[DFT (r2SCAN)] HfTiPd6 (space group P4/mmm): E_form = -0.76 eV/atom
[DFT (r2SCAN)] Y3Ag4Zn2 intermetallic (space group Amm2, orthorhombic): E_form = -0.31 eV/atom
[DFT (r2SCAN)] AcAlIrO6 (space group P312): E_form = -2.33 eV/atom
[DFT (r2SCAN)] La2Y6Mg intermetallic (space group Pnnm, orthorhombic): E_form = 0.06 eV/atom
[DFT (r2SCAN)] Co2NbIn (space group P4/mmm): E_form = -0.07 eV/atom
[DFT (r2SCAN)] V4WMn3 intermetallic (space group P4/mmm, tetragonal): E_form = -0.17 eV/atom
[r2SCAN+rVV10] K2YUSe4 (space group P2/m): E_form = -1.84 eV/atom
[DFT (r2SCAN)] Sr3Au2 intermetallic (space group R-3, rhombohedral): E_form = -0.69 eV/atom
[DFT (r2SCAN)] cesium potassium iridium oxide Cs2K3IrO6 (space group C2/m, monoclinic): E_form = -1.29 eV/atom
[DFT (r2SCAN)] Zr2P2O12S (space group Pc, monoclinic): E_form = -2.71 eV/atom
[DFT (r2SCAN)] La6N5F (space group C2/m, monoclinic): E_form = -1.83 eV/atom
[r2SCAN+U] FeGeB2O6 (space group P-1, triclinic): E_form = -2.23 eV/atom
[r2SCAN+U] Fe3OF5 (space group P1, triclinic): E_form = -2.36 eV/atom
[r2SCAN+rVV10] C10H12N2O11S2U (space group P-1, triclinic): E_form = -0.84 eV/atom
[DFT (r2SCAN)] cobalt iridium boride CoIr6B3 (space group P21/m, monoclinic): E_form = -0.16 eV/atom
[r2SCAN+rVV10] Sn2OF2 (space group C2/m, monoclinic): E_form = -1.97 eV/atom
[DFT (r2SCAN)] yttrium rhodium phosphide YRh2P2 (space group P4/nmm, tetragonal): E_form = -1.19 eV/atom
[r2SCAN+rVV10] KBa2USe5 (space group Immm): E_form = -1.82 eV/atom
[r2SCAN+U] NaMoO8P2 (space group P212121, orthorhombic): E_form = -2.35 eV/atom
[DFT (r2SCAN)] sodium actinium chromium hydride Na2AcCrH8 (space group P-3m1, trigonal): E_form = -0.33 eV/atom
[DFT (r2SCAN)] FeRu4Ir3 intermetallic (space group Pmn21, orthorhombic): E_form = -0.05 eV/atom
[DFT (r2SCAN)] Ba2AuZn2 (space group C2/m): E_form = -0.42 eV/atom
[DFT (r2SCAN)] η-carbide Co3Mo3C: E_form = 0.00 eV/atom
[r2SCAN+rVV10] Ag3CeI2Br6 (space group C2/m, monoclinic): E_form = -0.89 eV/atom